{"compound": "monoclinic Ga6P2AsSb3", "space_group": "Pm, monoclinic", "system": "neutral antisite Ga on the P sublattice (site 1 of 2), 24-atom cell, from the pure elements", "method": "r2SCAN", "remark": "doubtful: it includes the strain energy of another functional's geometry", "defect formation energy [eV]": 1.55}
{"compound": "anatase HfO2", "system": "(001) facet, 5.2 Å film", "method": "PBEsol", "surface energy [J/m²]": 1.36}
{"compound": "rocksalt HfN", "space_group": "Fm-3m, cubic", "system": "Zr substitutional on Hf, 12.5% Zr", "method": "PBE", "lattice constant a [Å]": 4.554, "mean distance from the doped site to its 6 nearest neighbours [Å]": 2.301, "change in volume per atom [%]": 0.367}
{"compound": "orthorhombic Pd2SeO", "space_group": "Fmmm, orthorhombic", "method": "r2SCAN", "remark": "doubtful", "density of states within about 0.4 eV of the Fermi level [states/eV per atom]": 0.319}
{"compound": "rhombohedral LiSbSn2O6", "space_group": "R3, rhombohedral", "system": "neutral Sn vacancy (site 1 of 2), 30-atom cell", "method": "PBE", "mean outward shift of the defect site's first shell of neighbours [Å]": 0.221, "largest shift of a host atom [Å]": 2.935}
{"compound": "Sc5AlN6", "space_group": "C2/m", "method": "PBE", "lattice constant a [Å]": 13.76, "lattice constant b [Å]": 3.152, "lattice constant c [Å]": 6.295, "density [g/cm³]": 4.196, "mean distance to the nearest neighbour [Å]": 2.194, "β of the conventional cell [°]": 103.2}
{"compound": "tetragonal ordered Zr0.5Ti0.5N", "space_group": "P4/mmm, tetragonal", "system": "neutral Zr vacancy, 32-atom cell, from the pure elements", "method": "PET-OMat-S (machine-learned potential)", "defect formation energy [eV]": 3.54}
{"compound": "monoclinic Pt3PdGe2Si2", "space_group": "Pm, monoclinic", "system": "neutral Ge vacancy (next to 1 Pd, 5 Pt and 2 Si), 32-atom cell, from the pure elements", "method": "r2SCAN", "remark": "doubtful: it includes the strain energy of another functional's geometry", "defect formation energy [eV]": 0.55}
{"compound": "trigonal HfNbAlC", "space_group": "P-3m1, trigonal", "system": "N substitutional on C (next to 6 Nb), 1 in 8", "method": "PBE", "density of states within about 0.4 eV of the Fermi level [states/eV per atom]": 0.359}
{"compound": "monoclinic TiCrCl6", "space_group": "C2, monoclinic", "system": "sheet, 1 layer", "method": "rev-vdW-DF2", "mean distance to the nearest neighbour [Å]": 2.369, "height between the outermost atoms [Å]": 2.721, "lattice constant a [Å]": 6.098}
{"compound": "rhombohedral NaScSTe", "space_group": "R3m, rhombohedral", "system": "(11-20) facet, 6.0 Å film", "method": "PBEsol", "surface energy [J/m²]": 0.72}
{"compound": "orthorhombic Sn4Si3GeO16", "space_group": "Imm2, orthorhombic", "system": "neutral O vacancy (site 5 of 8), 24-atom cell", "method": "WC", "theoretical widest gap near the Fermi level [eV]": 2.169, "theoretical gap between filled and empty levels [eV]": 2.169}
{"compound": "C16 Zr2Fe", "system": "(101) facet, 10.4 Å film", "method": "r2SCAN", "mean distance to the nearest neighbour [Å]": 2.553, "distance between the film's outermost nuclei [Å]": 8.922, "shortest distance between two atoms [Å]": 2.488}
{"compound": "trigonal TaWS2Se2", "space_group": "P3m1, trigonal", "system": "I substitutional on Se (next to 3 W), 1 in 8", "method": "r2SCAN", "remark": "doubtful: the cells may differ in a second way, such as a distortion that only some of them made, so their differences needn't come from the stated change", "density of states within about 0.4 eV of the Fermi level [states/eV per atom]": 0.355}
{"compound": "hexagonal Co3Ge2", "space_group": "P-6m2, hexagonal", "system": "(11-20) facet, 7.8 Å film", "method": "r2SCAN+rVV10", "net moment [μB per atom]": 0.70}
{"compound": "fluorite-type TiH2", "system": "F substitutional on H, 1 in 16", "method": "PBEsol", "substitution energy [eV]": -1.90}
{"compound": "FeB-type YNi", "system": "(010) facet, 6.1 Å film", "method": "PET-OMAD-S (machine-learned potential)", "surface energy [J/m²]": 1.31}
{"compound": "orthorhombic InGa2P3", "space_group": "Imm2, orthorhombic", "system": "(010) facet, 11.8 Å film", "method": "r2SCAN", "electron affinity [eV]": 4.41}
{"compound": "cubic Mg4Ag3Au", "space_group": "Im-3m, cubic", "system": "neutral antisite Mg on the Au sublattice, 64-atom cell, from the pure elements", "method": "r2SCAN", "defect formation energy [eV]": 1.12}
{"compound": "CoPtNi", "space_group": "P4/nmm", "method": "PBEsol", "density of states within about 0.2 eV of the Fermi level [states/eV per atom]": 1.236, "spin polarisation near the Fermi level [%]": -63.46, "largest spin moment on one atom [μB]": 1.748}
{"compound": "dhcp Co", "method": "PBEsol", "net moment [μB per atom]": 1.58, "experimental value": "Co (phase not stated): saturation moment per atom 1.71 μB (ground state)"}
{"compound": "BiSbTe3", "space_group": "Immm", "system": "(100) surface, 9.1 Å film", "method": "PBE", "theoretical band gap [eV]": 0.00}
{"compound": "K2CdSe2O6", "space_group": "R-3m", "system": "Bi substituting for Se, 1 in 8", "method": "PBEsol", "substitution energy [eV]": 2.20}
{"compound": "orthorhombic ordered Ga0.2Al0.8As", "space_group": "Imm2, orthorhombic", "system": "(100) facet, 6.0 Å film", "method": "LDA", "theoretical smallest direct gap [eV]": 0.523}
{"compound": "monoclinic NbWS3Se", "space_group": "Cm, monoclinic", "system": "sheet, 2 layers", "method": "PBE+D3(BJ)", "remark": "doubtful", "work function [eV]": 5.58}
{"compound": "Na3CoF6", "space_group": "Fm-3m", "method": "PBEsol", "largest spin moment on one atom [μB]": 3.100}
{"compound": "rhombohedral SnGe3SSe3", "space_group": "R3m, rhombohedral", "system": "neutral Se vacancy (site 2 of 3), 32-atom cell, from the pure elements", "method": "SevenNet-l3i5 (machine-learned potential)", "defect formation energy [eV]": 1.58}
{"compound": "Bi2In2As3Br3", "system": "neutral Br vacancy (site 1 of 3) in a sheet, 20-atom cell, from the pure elements", "method": "MACE-MPA-0 (machine-learned potential)", "remark": "doubtful: it includes the strain energy of another functional's geometry", "defect formation energy [eV]": 1.74}
{"compound": "tetragonal ordered Mg0.5Hg0.5S", "space_group": "P4/mmm, tetragonal", "method": "PET-OMAD-S (machine-learned potential)", "volume [Å³ per atom]": 19.0}
{"compound": "rutile TiO2", "space_group": "P4_2/mnm, tetragonal", "system": "(110) facet, 6.4 Å film", "method": "rVV10", "theoretical smallest direct gap [eV]": 2.452, "experimental value": "bulk TiO2 (rutile, P42/mnm): smallest direct gap 3.2 eV"}
{"compound": "ZnSe", "system": "(110) film, about 8 Å thick, with S for the outermost Se", "method": "PBEsol", "mean distance to the nearest neighbour [Å]": 2.315, "height between the outermost atoms [Å]": 5.977, "distance from a replaced site to the nearest atom of the rest of the film [Å]": 2.284}
{"compound": "cubic Ir3In", "space_group": "Pm-3m, cubic", "system": "Cd substitutional on In, 1 in 8", "method": "r2SCAN", "substitution energy [eV]": 0.90}